Simulation summary

HISS gives an As dangling bond on an As–As pair whose other back-bonds go to two Ga, near the Al2O3/As-terminated GaAs(001) interface (1.6 Å into the GaAs from interface 2, the lower As-terminated (001) face of GaAs against Al2O3, total charge 0, reaction: among the atoms of As-H + HF, a step that breaks As-H, As-H, Ga-As and Al-F and forms As-As, As-H, Ga-H, Al-F, O-Al and Al-F) (remark: one path at one site in one model; an end point may not be fully relaxed; not checked against measurements) an initial state (IS) energy with the noninteracting neutral passivated defect and HF gas molecule as the reference of -1.73 eV and a relative energy of the final state (zero = neutral passivated site alone + HF gas) of -1.16 eV.